Computed values

With CCSD(T)//ωB97X-D3(BJ), we obtain for gaseous FeI3 (name: iron triiodide) (remark: not checked against measurements) a vertical ionization energy of 9.15 eV, an adiabatic ionization energy (the cation is rearranged) of 9.12 eV and an adiabatic electron affinity of 4.07 eV.